Calculated properties

The (100) surface of BaCuPS4 (I-4) (10.1 Å film) was studied in HISS, where its electron affinity equals 2.34 eV.
A (100)-oriented film of diiron trioxide (about 10 Å thick, with Al for the outermost Fe) was studied in r2SCAN meta-GGA (remark: doubtful), where its electron affinity equals 5.07 eV.
the (100) Pb5Se4Te surface (Immm) (8.7 Å film) was studied in DFT-LDA, where its electron affinity equals 3.98 eV.
Within HISS, the (100) CuF6NiSr surface (C2) (10.8 Å film) is found to have an electron affinity of 3.67 eV.